1. rhombohedral Ba2BiTaO6, Ge at the Ta position, site fraction 1/4: DFT (LDA) largest spin moment on one atom 0.049 μB
2. Ti2Ni2CuAl5 (P4/mbm, No. 127): EAM (force field) volume 15.9 Å³/atom
3. Ag2AlGaSTe3 (P1, No. 1): DFT-HSE06 volume 28.2 Å³/atom
4. CsScCdCl6 (P312, No. 149), (11-20) facet, 10.0-Å-thick slab: DFT-PBEsol calculated band gap 3.26 eV